First-principles data

Task: estimate the PBE0-D3(BJ)//ωB97X-D3(BJ) result for the gas-phase dissociative ionization e⁻ + YBr2(NH2) → YBr(NH2)⁺ + Br + 2 e⁻ (remark: not checked against measurements).
Answer: thermodynamic threshold (T = 0 K) 10.68 eV

Q: What does r²SCAN give for brittle cleavage parallel to the (11-20) crystallographic plane of hexagonal TaN in P-6m2 (WC-type, stepped cleavage, 2.88 × 10.17 Å surface cell) (remark: not checked against measurements; r2SCAN probably overstates the clean faces' magnetism)?
A: The relaxed cleavage energy (sum over both faces, most stable structure found in r2SCAN) is 6.49 J/m^2.

Task: estimate the LDA result for polar orthorhombic (Pca21) HfO2 with Y on 12.5% of the cation sites and F on 6.25% of the anion sites (stress-free, one quasi-random Hf28Y4O60F4 cell, single domain, axis 1 the long one and 3 along the polarization as counted from fluorite) (remark: not checked against measurements).
Answer: piezoelectric constant e33 -1.23 C/m², piezoelectric constant e31 -0.86 C/m², piezoelectric constant e32 -1.11 C/m², piezoelectric constant e15 -0.07 C/m² and piezoelectric constant e24 0.67 C/m²

Q: What does RPBE//rev-vdW-DF2 give for the dissociation of Mo(NH3)F* into MoF* and NH3* on Mo/N-terminated β-Mo2N(001)?
A: The activation barrier relative to the adsorbed reactant is 0.20 eV.

Task: estimate the r2SCAN+rVV10 result for the surface of amorphous Al2O3, initially clean, with HCl adsorbed at an areal density of 14.4 nm⁻² (1.11 nm^2 surface supercell) (remark: a rebuilt layer, which a real surface needn't reach; one patch of a glass that a learned potential made).
Answer: average Bader charge before modification on lifted surface Al bonded to 3 added Cl 2.58 e, mean net Bader charge after modification, lifted surface Al atoms bonded to 3 added Cl atoms 2.50 e, average pre-modification Al–O bond distance over the unbroken backbonds of lifted surface Al coordinated to 3 added Cl 1.761 Å and mean intact Al–O back-bond length after modification for a raised surface Al atom bound to 3 added Cl 1.816 Å

Task: estimate the ωB97M-V//ωB97X-D3(BJ) result for the gas-phase reaction e + PFBr2 → PFBr + Br⁺ + 2e (remark: not checked against measurements).
Answer: thermodynamic threshold (T = 0 K) 14.45 eV

Task: estimate the PBE0-D3(BJ)/SMD//B3LYP-D4 result for Si–N bond rupture upon HF attack on the silicon nitride model compound Si(NH2)2F-NHSiH3 in aqueous media (no further explicit waters, etchant at 1 mol/L, associative path) (remark: this method missed its lab check; probably overstates the barrier, as another protonated group would leave first; ωB97M-V's Si-N barriers are far below those from measured etch rates).
Answer: overall free-energy barrier ΔG‡ (25 °C, largest climb from the reactants or any earlier minimum, even an off-pathway one) 121.7 kJ/mol and log10 of the reaction rate per bond in 1/s from the Eyring equation at 25 °C with 1 M etchant -8.5

Q: What does r2SCAN-D4//ωB97X-D3(BJ) give for the gas-phase ion-pair formation e⁻ + Mg(NMe2)2 → Mg(NMe2)⁺ + NMe2⁻ + e⁻ (remark: not checked against measurements; a ground state's spin is unsure)?
A: The thermodynamic threshold (T = 0 K) is 8.87 eV.

Task: estimate the ωB97M-V//ωB97X-D3(BJ) result for the gas-phase dissociative electron attachment e⁻ + CHF2CF2 → C2HF3 + F⁻ (parent molecule: 1,1,2,2-tetrafluoroethyl radical) (remark: not checked against measurements).
Answer: thermodynamic threshold (T = 0 K) -0.81 eV

Q: What does r2SCAN+rVV10 give for a gain peak (mostly the symmetric B-H stretch of BH3 bonded to Si) in the infrared difference spectrum (after less before, reacting groups only, field normal to the surface, 20 cm-1 line width) of the step B2H6(g) → BH3* + BH3(g) (at an adatom and the nearest rest atom (bare Si and bare Si)) on clean Si(111)-2×2 with adatoms (supercell cross-section 1.5 nm²) (remark: the product may have lower forms)?
A: The harm. freq. is 2378 cm^-1.

Task: estimate the PBE0-D3(BJ)//ωB97X-D3(BJ) result for the gas-phase dissociative electron attachment e⁻ + SiCl3Br → SiCl3⁻ + Br (remark: not checked against measurements).
Answer: thermodynamic threshold (T = 0 K) 1.04 eV

Q: What does r²SCAN give for an ordered substitutional alloy with P occupying 1/4 of the As sites in GaAs in F-43m (cell formula Ga4As3P, SG P-43m, charge 0, tensile axis [111], other σij = 0) (remark: not checked against measurements; earlier instabilities weren't tested)?
A: The theoretical tensile strength, taken at the first true-stress peak is 13.9 GPa, the engineering strain at the peak of the tensile stress–strain curve is 15 % and the relative change in ideal tensile strength (ITS) compared with the undoped material is 5.6 %.